First-principles data

[MACE-MPA-0 (machine-learned potential)] ZnGeN2 (110) (space group I-42d), 4.8 Å thick film: surface energy = 1.68 J/m2